Calculated properties

When a Ga atom (bonded to 5 O; 3.75 Å from the defect) at an O vacancy holding one H (charge -1; as H on metal; the missing O was bonded to 3 Ga; nearest metals Ga at 1.4 Å, Ga at 1.9 Å, Ga at 2.0 Å, Ga at 3.2 Å and Ga at 3.5 Å) in amorphous In-Ga oxide (In:Ga = 1:5) is calculated with r2SCAN meta-GGA (remark: not checked against measurements; a learned potential made the glass; metals trap two of the electrons, and in HSE06 such forms are almost never as stable as charge +1; without the cell's charged background, about 0.2 eV higher per unit of positive charge; with the core hole its sign may differ), the initial-state contribution to the Ga 1s binding energy shift from the average over Ga atoms in the defect-free film is 0.31 eV and the initial-state ΔBE(Ga 1s) vs. the same atom without the defect is 0.06 eV.
When a Ga atom (bonded to 4 O; 3.27 Å from the defect) at an O vacancy holding one H (charge -1; as H on metal; the missing O was bonded to 3 Ga; nearest metals Ga at 1.7 Å, Ga at 1.9 Å, Ga at 2.1 Å, Ga at 3.1 Å and Ga at 3.3 Å) in Ga2O3 (amorphous) is calculated with r2SCAN meta-GGA (remark: not checked against measurements; a learned potential made the glass; metals trap two of the electrons; includes a lasting rearrangement of the glass; without the cell's charged background, about 0.2 eV higher per unit of positive charge; with the core hole its sign may differ), the initial-state contribution to the Ga 1s binding energy shift from the average over Ga atoms in the defect-free film is 0.34 eV and the initial-state ΔBE(Ga 1s) vs. the same atom without the defect is 0.04 eV.
We ran r2SCAN meta-GGA on a Ga atom (bonded to 4 O; 3.78 Å from the defect) at an O vacancy holding two H (charge 0; as two H on metals; the missing O was bonded to 2 Ga and 1 Zn; nearest metals Ga at 1.7 Å, Ga at 2.0 Å, Zn at 2.4 Å, Zn at 3.0 Å and Zn at 3.3 Å) in amorphous Ga-Zn oxide (Ga:Zn = 1:1) (remark: not checked against measurements; a learned potential made the glass; with the core hole its sign may differ) and found that its initial-state contribution to the Ga 1s binding energy shift from the average over Ga atoms in the defect-free film is -0.43 eV and its initial-state ΔBE(Ga 1s) vs. the same atom without the defect is -0.03 eV.
When a Ga atom (neighbours O at 1.79, 1.81 and 1.90 Å; H at 1.69 Å; nearest metal Ga at 3.11 Å; 1.69 Å from the defect) at an O vacancy holding two H (charge +2; as one H on metal and a hydroxyl; the missing O was bonded to 2 In and 1 Ga; nearest metals Ga at 1.8 Å, In at 2.1 Å, In at 2.5 Å, Ga at 2.9 Å and Zn at 3.1 Å) in amorphous InGaZnO_x (In/Ga/Zn molar ratio 2/3/1) is calculated with r2SCAN meta-GGA (remark: not checked against measurements; a learned potential made the glass; without the cell's charged background, about 0.2 eV higher per unit of positive charge; with the core hole its sign may differ), the initial-state contribution to the Ga 1s binding energy shift from the average over Ga atoms in the defect-free film is 0.71 eV and the initial-state ΔBE(Ga 1s) vs. the same atom without the defect is 0.84 eV.
When a Ga atom (bonded to 4 O; 2.87 Å from the defect) at interstitial H (charge +1; as a hydroxyl; nearest metals Ga at 2.4 Å, Ga at 2.4 Å, Ga at 2.5 Å, Ga at 2.9 Å and Zn at 3.1 Å) in non-crystalline Ga-Zn oxide of metal composition Ga:Zn = 5:1 is calculated with r2SCAN meta-GGA (remark: not checked against measurements; a learned potential made the glass; without the cell's charged background, about 0.2 eV higher per unit of positive charge; with the core hole its sign may differ), the initial-state contribution to the Ga 1s binding energy shift from the average over Ga atoms in the defect-free film is 0.22 eV and the initial-state ΔBE(Ga 1s) vs. the same atom without the defect is 0.08 eV.
When a Ga atom (bonded to 4 O; 3.91 Å from the defect) at an O vacancy (charge +2; the missing O was bonded to 1 In, 1 Ga and 1 Zn; nearest metals In at 2.1 Å, Zn at 2.3 Å, Ga at 2.6 Å, Ga at 3.7 Å and Ga at 3.9 Å) in amorphous InGaZnO_x (In/Ga/Zn molar ratio 1/2/1) is calculated with r2SCAN meta-GGA (remark: not checked against measurements; a learned potential made the glass; without the cell's charged background, about 0.2 eV higher per unit of positive charge; with the core hole its sign may differ), the initial-state contribution to the Ga 1s binding energy shift from the average over Ga atoms in the defect-free film is -0.33 eV and the initial-state ΔBE(Ga 1s) vs. the same atom without the defect is 0.17 eV.
We ran r2SCAN meta-GGA on a Ga atom (with a share of the trapped electrons; neighbours O at 1.94, 1.97 and 2.06 Å; nearest metal Zn at 2.44 Å; 3.0 Å from the defect) at interstitial H (charge -1; as a hydroxyl; nearest metals Ga at 2.4 Å, Zn at 2.7 Å, Ga at 2.7 Å, Ga at 3.0 Å and Zn at 3.1 Å) in amorphous Ga-Zn oxide (Ga:Zn = 2:1) (remark: not checked against measurements; a learned potential made the glass; metals trap two of the electrons; without the cell's charged background, about 0.2 eV higher per unit of positive charge; with the core hole its sign may differ) and found that its initial-state contribution to the Ga 1s binding energy shift from the average over Ga atoms in the defect-free film is -0.01 eV and its initial-state ΔBE(Ga 1s) vs. the same atom without the defect is -0.14 eV.
We ran r2SCAN meta-GGA on a Ga atom (bonded to 4 O; 3.81 Å from the defect) at an O vacancy (charge +2; the missing O was bonded to 1 In and 1 Ga; nearest metals In at 2.3 Å, Zn at 2.9 Å, Ga at 3.1 Å, In at 3.2 Å and In at 3.3 Å) in InGaZnO4 (amorphous, quench rate = 3 K/ps) (remark: not checked against measurements; a learned potential made the glass; includes a lasting rearrangement of the glass; without the cell's charged background, about 0.2 eV higher per unit of positive charge; with the core hole its sign may differ) and found that its initial-state contribution to the Ga 1s binding energy shift from the average over Ga atoms in the defect-free film is 0.15 eV and its initial-state ΔBE(Ga 1s) vs. the same atom without the defect is 0.21 eV.